Computed values

LaF<sub>3</sub>(0001), ligand transfer F* + SiHCl(CH3)2 → H* + SiFCl(CH3)2, which hands H to a top La atom (originally bonded to 9 F), 1.33 nm² cell by transition-state theory on HSE06-D3(BJ)//r2SCAN+rVV10 (remark: r2SCAN+rVV10 missed its lab check on barriers; a higher saddle may lie on the way; a lower path may exist; the barrier may be largely the molecule's release from another site; the products lie above the transition state; the saddle covers only a later part of the step) => log10 of the rate of crossing the barrier in s⁻¹ (from the gas at 1 Torr, per free site, 150 °C) -5.2, log10 of the rate of crossing the barrier in s⁻¹ (from the gas at 1 Torr, per free site, 250 °C) -4.2, log10 of the rate of crossing the barrier in s⁻¹ (from the gas at 1 Torr, per free site, 350 °C) -3.6, log10 of the rate constant of crossing the barrier in s⁻¹ (from the adsorbed state, 150 °C) -0.2, log10 of the rate constant of crossing the barrier in s⁻¹ (from the adsorbed state, 250 °C) 2.1, log10 of the rate constant of crossing the barrier in s⁻¹ (from the adsorbed state, 350 °C) 3.6
(100) silicon with a 2×1 dimer reconstruction and every dimer atom singly H-terminated, etch step H2O2(g) → H2O (near the surface, with no covalent bond to it) + O (on the site's neighbour Si and the site's own Si), with the surface's Si-Si (the named bond) parted (the first reaction of H2O2 near the Si-Si back bond of (*Si)2(*SiH)Si(OH)), 1.18 nm² cell by transition-state theory on HSE06-D3(BJ)//r2SCAN+rVV10 (remark: r2SCAN+rVV10 missed its lab check on barriers; a lower path may exist; another bond may react more easily) => log10 of the rate of crossing the barrier in s⁻¹ (from the gas at 1 Torr, per free site, 25 °C) -11.4, log10 of the rate of crossing the barrier in s⁻¹ (from the gas at 1 Torr, per free site, 250 °C) -5.9, log10 of the rate of crossing the barrier in s⁻¹ (from the gas at 1 Torr, per free site, 600 °C) -2.7, log10 of the rate constant of crossing the barrier in s⁻¹ (from the adsorbed state, 25 °C) -7.3, log10 of the rate constant of crossing the barrier in s⁻¹ (from the adsorbed state, 250 °C) 1.1, log10 of the rate constant of crossing the barrier in s⁻¹ (from the adsorbed state, 600 °C) 5.7
β-Si<sub>3</sub>N<sub>4</sub>(10-10) with a mixed termination of 4.5 NH<sub>2</sub> nm⁻² and 4.5 NH nm⁻², etch step (*N)SiF3 + HF(g) → *NH + SiF4(g) (HF breaking the last Si-N back bond, with a neighbouring group of the surface as the proton's relay; once the site has reacted with 2 HF; the site also has a dative bond to *NH2), 1.32 nm² cell by transition-state theory on RPBE//r2SCAN+rVV10 (remark: r2SCAN+rVV10 missed its lab check on barriers; this method's largest rise lies between other states) => log10 of the rate of crossing the barrier in s⁻¹ (from the gas at 1 Torr, per free site, 250 °C) 0.2, log10 of the rate of crossing the barrier in s⁻¹ (from the gas at 1 Torr, per free site, 600 °C) 2.4, log10 of the rate constant of crossing the barrier in s⁻¹ (from the adsorbed state, 25 °C) -0.1, log10 of the rate constant of crossing the barrier in s⁻¹ (from the adsorbed state, 250 °C) 6.7, log10 of the rate constant of crossing the barrier in s⁻¹ (from the adsorbed state, 600 °C) 10.3
Ge(100)-(2×1) with one SH and one H on each dimer, all SH on the same side of the dimer row, etch step (*Ge)2(*GeH)Ge(SH) + HCl(g) → (*Ge)(*GeH)GeCl(SH) + *GeH (HCl breaking the Ge-Ge back bond), at a site where one Ge atom starts bonded to S at 2.26, Ge at 2.45, Ge at 2.46, Ge at 2.50 Å, 1.28 nm² cell by transition-state theory on RPBE//r2SCAN+rVV10 (remark: r2SCAN+rVV10 missed its lab check on barriers; a lower path may exist) => log10 of the rate of crossing the barrier in s⁻¹ (from the gas at 1 Torr, per free site, 25 °C) -25.0, log10 of the rate of crossing the barrier in s⁻¹ (from the gas at 1 Torr, per free site, 250 °C) -13.1, log10 of the rate of crossing the barrier in s⁻¹ (from the gas at 1 Torr, per free site, 600 °C) -6.6
otherwise H-covered Ge(001)-2×1, reaction SiH2Cl2(g) → SiH2Cl* + Cl* (dissociative adsorption; SiH2Cl goes to the Ge atom and Cl to the B atom) at the two atoms of one dimer (bare Ge and bare B), 2.56 nm² cell by transition-state theory on RPBE//r2SCAN+rVV10 (remark: r2SCAN+rVV10 missed its lab check on barriers) => log10 of the rate of crossing the barrier in s⁻¹ (from the gas at 1 Torr, per free site, 300 °C) -5.0, log10 of the rate of crossing the barrier in s⁻¹ (from the gas at 1 Torr, per free site, 400 °C) -4.0, log10 of the rate of crossing the barrier in s⁻¹ (from the gas at 1 Torr, per free site, 500 °C) -3.3
hydroxylated α-cristobalite SiO<sub>2</sub>(101) (single silanols, 4.9 OH/nm²), reaction O-SiI3* + NH3 → O-SiI2(NH2)* + HI (co-reactant's ligand exchange; following O-H* + SiI4 → O-SiI3* + HI; the grafted Si is bonded to one O of the surface), 1.63 nm² cell by transition-state theory on HSE06-D3(BJ)//r2SCAN+rVV10 with a CCSD(T) cluster correction (remark: r2SCAN+rVV10 missed its lab check on barriers) => log10 of the rate of crossing the barrier in s⁻¹ (from the gas at 1 Torr, per free site, 100 °C) 2.4, log10 of the rate of crossing the barrier in s⁻¹ (from the gas at 1 Torr, per free site, 200 °C) 2.5, log10 of the rate of crossing the barrier in s⁻¹ (from the gas at 1 Torr, per free site, 300 °C) 2.6, log10 of the rate of crossing the barrier in s⁻¹ (from the gas at 1 Torr, per free site, 400 °C) 2.7, log10 of the rate constant of crossing the barrier in s⁻¹ (from the adsorbed state, 100 °C) 6.5, log10 of the rate constant of crossing the barrier in s⁻¹ (from the adsorbed state, 200 °C) 8.2
bare GaSb(110), reaction SiH4(g) → SiH3* + H* (dissociative adsorption; SiH3 goes to the Ga atom and H to the Sb atom) at two bonded surface atoms (bare Ga and bare Sb), 1.58 nm² cell by transition-state theory on HSE06-D3(BJ)//r2SCAN+rVV10 (remark: r2SCAN+rVV10 missed its lab check on barriers) => log10 of the rate of crossing the barrier in s⁻¹ (from the gas at 1 Torr, per free site, 400 °C) -2.0, log10 of the rate of crossing the barrier in s⁻¹ (from the gas at 1 Torr, per free site, 550 °C) -0.9, log10 of the rate of crossing the barrier in s⁻¹ (from the gas at 1 Torr, per free site, 700 °C) -0.1, log10 of the rate constant of crossing the barrier in s⁻¹ (from the adsorbed state, 400 °C) 3.9, log10 of the rate constant of crossing the barrier in s⁻¹ (from the adsorbed state, 550 °C) 5.4, log10 of the rate constant of crossing the barrier in s⁻¹ (from the adsorbed state, 700 °C) 6.5
hydroxylated anatase TiO<sub>2</sub>(001), OH_t density = 4.7 nm⁻² (t = terminal), reaction O-H* + TiI4 → O-TiI3* + HI (first ligand exchange), 1.28 nm² cell by transition-state theory on r2SCAN+rVV10 (remark: this method missed its lab check on barriers; a lower path may exist; the products lie above the transition state; the saddle may be that of another motion) => log10 of the rate of crossing the barrier in s⁻¹ (from the gas at 1 Torr, per free site, 200 °C) 3.8, log10 of the rate of crossing the barrier in s⁻¹ (from the gas at 1 Torr, per free site, 300 °C) 3.1, log10 of the rate of crossing the barrier in s⁻¹ (from the gas at 1 Torr, per free site, 400 °C) 2.7, log10 of the rate constant of crossing the barrier in s⁻¹ (from an intermediate, 100 °C) -0.8, log10 of the rate constant of crossing the barrier in s⁻¹ (from an intermediate, 200 °C) 2.2, log10 of the rate constant of crossing the barrier in s⁻¹ (from an intermediate, 300 °C) 4.2